DFT results

| formula | space group | system | method | result |
|---|---|---|---|---|
| wurtzite GaN | P63mc | interstitial Pd | the study of a defect (r2SCAN, against HSE06's band edges) | defect formation energy for a midgap Fermi level, minimized over the allowed atomic chemical potentials 7.41 eV; energy to form the interstitial from its elemental reservoir at a mid-gap Fermi level 6.37 eV |
| Zn(N3)2 (zinc azide) | P21/c | Li_Zn | the study of a defect (r2SCAN+rVV10, against HSE06's band edges) | defect formation energy for a midgap Fermi level, minimized over the allowed atomic chemical potentials -1.40 eV |
| Bi2Mo3O12 (dibismuth trimolybdenum dodecaoxide) | P21/c | F_i | the study of a defect (r2SCAN, against HSE06's band edges) | defect formation energy for a midgap Fermi level, minimized over the allowed atomic chemical potentials 0.88 eV; energy to form the interstitial from its elemental reservoir at a mid-gap Fermi level -1.93 eV |
| α-yttrium disilicate | P-1 | Zn_i | the study of a defect (r2SCAN, against HSE06's band edges) | defect formation energy for a midgap Fermi level, minimized over the allowed atomic chemical potentials 1.34 eV; energy to form the interstitial from its elemental reservoir at a mid-gap Fermi level 1.34 eV |